First-principles data

crystal & system & functional & remark & C 1s XPS binding energy referred to the vacuum level of the surface before adsorption and calibrated to a single measured peak [eV] \\
\hline
dried a-SiO2 slab with a free OH coverage of 1.4 nm⁻² and strained Si exposed at the surface & C atom (bonded to H, C and N; one of 2 alike) of intact adsorbed imidazole, coverage 0.69 per nm² & HSE06 ΔSCF on r²SCAN+rVV10 geometries & its lab check passed, but had no case like this; one small patch, and a learned potential made the glass; the surface is metastable, as it has a lower form & 292.73 \\